Simulation summary

NaAg3Sb4Se7S [R3m] | PW91 (remark: doubtful: it includes the strain energy of another functional's geometry) | energy of mixing from Ag4Sb4Se7S and Na4Sb4Se7S in the R3m structure: 5.182 meV/atom